Simulation summary

At the DD-PBE0 on HSE06 geometries level, the F_O-Sr_Hf complex in o-hafnium oxide in Pca2_1 (charge 0, spin 1/2, on the O site with 3 Hf at a mean 2.10 Å, about C1 symmetry, nucleus: O with 3 Hf at 2.03 to 2.14 Å, 4.54 Å from the atom with the most spin) (remark: this charge is never the stable one; the electron may be partly the host's own) shows a ¹⁷O A_iso of -2.31 MHz, an anisotropic part b of the ¹⁷O hyperfine interaction (A∥ = a_iso + 2b) of -2.76 MHz, a ¹⁷O NQCC of 1.52 MHz and a net unpaired spin inside the atomic Voronoi polyhedron of 0.015 electrons. According to DD-r²SCAN, Cu_Ti in rutile titanium dioxide (net spin 1 μB at charge -2 and 0 μB at charge -3) (remark: a lower electronic state was found; depends on the cell's size; the host also self-traps holes; such values missed their lab check) has a PL band width W(0 K) for hole capture by the -3 state of 0.46 eV. According to RPBE at r²SCAN's lattice, the Hf_Al-H_i complex in rhombohedral lanthanum aluminate in R-3c (charge 0, C1 symmetry, local vibrational mode: the 2nd highest of 3 found about its light atoms) has a harmonic frequency of 1439 cm-1. According to HSE, Fe on Cd's site in Mg3CdTe4 in P-43m (an ordered alloy, with the pure elements as reservoirs) (remark: a hybrid suits this metal reservoir poorly; not checked against measurements) has a defect formation energy at mid-gap of 0.46 eV, an equilibrium charge state for a mid-gap Fermi level of 0.00 e, a charge-state +1 formation energy (E_F at the VB maximum) of 0.25 eV, a charge-state 0 formation energy (E_F at the VB maximum) of 0.46 eV and a charge-state -1 formation energy (E_F at the VB maximum) of 3.05 eV. According to rev-vdW-DF2, an isolated Nb adatom on the bare RuAl(110) surface (remark: the same calculation in r2SCAN+rVV10 missed its lab check on barriers) has a lowest hopping diffusion barrier of 1.482 eV. At the DFT-LDA level, (Li, Ti)-codoped GaN in the rocksalt structure (8.33% and 16.7% of cation sites, respectively) (stress-free, one quasi-random Ga36Ti8Li4N48 cell) (remark: the same calculation in r2SCAN+rVV10 missed its lab check) shows an energy relative to the wurtzite phase of 473.6 meV per formula unit. At the GGA-PBEsol level, cubic zinc blende ZnO with S replacing 8.33% of the anions (stress-free, Zn48O44S4 cell) (remark: not checked against measurements) shows an energy relative to the wurtzite phase of 15.7 meV per formula unit. At the LAK on r²SCAN geometries level, an O atom (bonded to 1 In and 2 Ga at 1.81 to 2.19 Å) in amorphous InGaO_x (In/Ga = 1/2) (defect-free, quenched sample 8) (remark: such values missed their lab check; a learned potential made the glass) shows an electric quadrupole coupling constant C_Q of the O-17 nucleus of 5.31 MHz. At the PBEsol on r²SCAN+rVV10 geometries level, a freestanding (111)-oriented ZrO2 thin film 10 cation layers thick, cut from the ferroelectric orthorhombic Pca2_1 phase (polar axis c, bare) (remark: not checked against measurements; it may have no barrier to the lower form; only metastable) shows an electron potential energy in vacuum outside the positive polar surface minus that outside the negative one of -2.98 eV. At the DD-r²SCAN level, Al on Zn's site next to a vacancy of Zn in InGaZnO4 in P2/m (with its cations ordered, net spin 1 μB at charge +2 and 0 μB at charge +1) (remark: one charge is never the lowest (negative U); such values missed their lab check) shows a free-to-bound emission linewidth at 0 K (electron capture in charge state +2) of 0.59 eV. According to harmonic transition-state theory on r²SCAN+rVV10//rev-vdW-DF2, the surface reaction CH2CHCCCHCHC(ads) + O(ads) → CHCHCCCHCHC(ads) + OH(ads) on Ir(100) (remark: the same calculation in rev-vdW-DF2 missed its lab check on barriers) has a log10 of the forward reaction rate per site in s⁻¹ at unit coverages and 200 °C of 1.8, a log10 of the forward reaction rate per site in s⁻¹ at unit coverages and 300 °C of 3.8, a log10 of the forward reaction rate per site in s⁻¹ at unit coverages and 400 °C of 5.1 and a log10 of the reverse rate constant in s⁻¹ at 300 °C, per site at unit coverages of 0.1. According to optB86b-vdW on r²SCAN geometries, dissolved Ir in NiSi in Pnma (rich limits set by the pure elements or spontaneous vacancies, ignoring other compounds) (remark: the same calculation in r2SCAN missed its lab check) has an equilibrium activation energy for diffusion by the Ni vacancy mechanism, relative to its most stable site (Ni-rich limit) of 4.63 eV and an equilibrium activation energy Q for diffusion via Ni vacancies in the Si-rich limit, measured from its lowest-energy site of 3.65 eV. According to RPBE, adsorbed F2 on bare Al(111) (coverage 0.91 per nm², reacted: split into 2 × F (on Al), 1 F-F bond opened) (remark: the same calculation in r2SCAN+rVV10 missed its lab check) has an energy of reactive adsorption from the gas phase, negative for exothermic adsorption of -7.87 eV. At the DFT-LDA level, a CuInP2S6-type monolayer of AgBiP2S6 (in a form with no polar shift, on its own relaxed lattice) (remark: not checked against measurements) shows an energy relative to the polar phase of 24.7 meV per 10-atom cell. At the ωB97X-V level, the product complex of the gas-phase ligand exchange ReCl5 + SiH(CH3)3 → ReHCl4 + SiCl(CH3)3 (triplet) shows a d(Re–Cl) for the bond broken by the reaction of 2.72 Å, a Mayer bond index of the Re-Cl bond that the reaction cleaves of 0.37, a d(Si–H) for the bond broken by the reaction of 3.75 Å, a Mayer bond index of the Si-H bond that the reaction cleaves of 0.00, a d(Re–H) for the bond formed by the reaction of 1.63 Å and a MBO of the Re–H bond that forms in the reaction of 0.92. At the DD-r²SCAN level, the P_Si-C_i complex in 4H-silicon carbide (in its lowest form at each charge) (remark: not checked against measurements) shows a (0/-1) defect level above the top of the valence band of 2.19 eV, a rate of change with pressure of E_T − E_V for the (0/-1) level of 3 meV/GPa and a shift per unit pressure of the (0/-1) trap depth measured from the conduction band edge, E_C − E_T of 0 meV/GPa. According to DFT-LDA, Ca,Ta-codoped polar orthorhombic ZrO2 (Pca2₁) with 6.25% Ca and 12.5% Ta on the cation sites (stress-free, one quasi-random Zr26Ta4Ca2O64 cell) (remark: not checked against measurements) has an average high-frequency dielectric constant ε_∞ of 5.51. At the r²SCAN on r²SCAN+rVV10 geometries level, an F atom (bonded to Ge of the surface) of reacted NF3 (split into FN (on Ge and Si), F (on Si) and F (on Ge)) on Cl/Si0.5Ge0.5(100)-(2×1) with two Cl per dimer, one on each atom (coverage 0.82 per nm²) (remark: one random arrangement of the alloy; other products may be lower) shows a ground-state partial charge on F from Bader analysis of -0.74 e, a QTAIM charge of F in the presence of the core hole, including the hole's charge of -0.03 e and an extra electrons in the adsorbate's Bader volumes with the core hole relative to the ground state (overestimate of charge transfer) of 0.27. According to ωB97M-V//r²SCAN+rVV10, the reaction Mg(C5H5)2(g) → MgC5H5* + C5H5* (dissociative adsorption; MgC5H5 goes to the Ga atom and C5H5 to the N atom) at two bonded surface atoms (bare Ga and bare N) on clean GaN (11-20) facet (1.14 nm² cell) (remark: not checked against measurements) has an adsorption energy before reaction, E(adsorbed) − E(separated) of -1.51 eV. According to r²SCAN, an In atom (neighbours O at 1.99, 2.04, 2.08 and 2.14 Å; nearest metal Ga at 3.19 Å; 2.4 Å from the defect) at an O vacancy (charge +2; the missing O was bonded to 2 In and 1 Ga; nearest metals Ga at 2.1 Å, In at 2.3 Å, In at 2.4 Å, In at 3.4 Å and In at 3.6 Å) in amorphous InGaO_x (In/Ga = 2/1) (remark: not checked against measurements; a learned potential made the glass; without the cell's charged background, about 0.2 eV higher per unit of positive charge; with the core hole its sign may differ) has an initial-state In 1s core-level binding energy shift relative to the In average in the defect-free film of 0.21 eV and an initial-state contribution to the In 1s binding energy shift, referenced to the same atom with no defect present of 0.61 eV. At the LAK on r²SCAN geometries level, an In atom (bonded to 5 O; 3.64 Å from the defect) at an O vacancy (charge 0; the missing O was bonded to 1 In and 3 Zn; nearest metals Zn at 1.7 Å, Zn at 1.7 Å, Zn at 1.7 Å, In at 2.5 Å and In at 3.4 Å) in amorphous InZnO_x (In/Zn = 1/5) (remark: such values missed their lab check, which had only other elements; a learned potential made the glass) shows a ¹¹⁵In C_Q of -291 MHz. According to RPBE, Mn diffusion along the Σ5 (001) twist grain boundary in fcc Cu (remark: the same calculation in r2SCAN missed its lab check; may depend on the cell's width) has an interstitial or interstitialcy Mn defect energy, with the most stable Mn state there as zero of 0.53 eV. According to r²SCAN, an O atom (neighbours In at 2.14 Å (which has 5 O), In at 2.15 Å (5 O), In at 2.26 Å (6 O), In at 2.40 Å (5 O); 2.37 Å from the defect) at an O vacancy (charge +2; the missing O was bonded to 4 In; nearest metals In at 2.1 Å, In at 2.2 Å, In at 2.5 Å, In at 2.6 Å and Zn at 3.4 Å) in amorphous In-Ga-Zn oxide (In:Ga:Zn = 10:1:1) (remark: not checked against measurements; a learned potential made the glass; without the cell's charged background, about 0.2 eV higher per unit of positive charge; with the core hole its sign may differ) has an initial-state O 1s core-level binding energy shift relative to the O average in the defect-free film of 0.41 eV and an initial-state contribution to the O 1s binding energy shift, referenced to the same atom with no defect present of 0.55 eV. At the r²SCAN+rVV10 level, rock-salt-structured CaO with Ca-site Be substitution (4 in 16 f.u.) (one quasi-random cell, stress-free, space group P1, pseudocubic axes a ≤ b ≤ c) (remark: this method missed its lab check) shows a frequency of the soft mode polarized along a of 366 cm-1, a soft-mode frequency ω_s in the b direction of 226 cm-1, a soft-mode frequency along the c axis of 329 cm-1, an a-axis soft-mode contribution normalized to the a-axis ionic dielectric constant of 0.08, a relative contribution of the soft mode to the lattice dielectric constant along b of 0.07 and a ratio of the soft-mode dielectric strength to the ionic permittivity along c of 0.14.